DFT results

1. PrCo2Al8 (Pbam): r²SCAN plasma frequency 2.41 eV, rms Fermi velocity 3.08 ×10⁵ m/s, resistivity times mean free path 29.2 ×10⁻¹⁶ Ω m², lowest plasma frequency 1.55 eV, highest plasma frequency 3.20 eV, resistivity times mean free path along best axis 19.5 ×10⁻¹⁶ Ω m²
2. monoclinic AuBr4Rh (No. 15): r²SCAN+rVV10 mean Bader charge (Au) 0.24 e, mean Bader charge (Rh) 0.70 e, mean Bader charge (Br) -0.23 e
3. monoclinic C14H12N6O6Zn (No. 14): r²SCAN+rVV10 electron mass (along b) 1.7 m_e, electron mass (at 8° from [101]) 9.6 m_e, electron mass (at 19° from [10−1]) 26 m_e
4. monoclinic Se3SnU (No. 11): r²SCAN+rVV10 electron mass (at 6° from [101]) 2.8 m_e, electron mass (along b) 3.8 m_e, electron mass (at 10° from [10−1]) 4.2 m_e